At the SCAN level, AgAlHfSe4 (I-4, no. 82) shows a calculated electronic band gap of 2.07 eV.

At the r2SCAN level, MgS2Sc2Se2 (C2, no. 5) shows a calculated electronic band gap of 2.58 eV.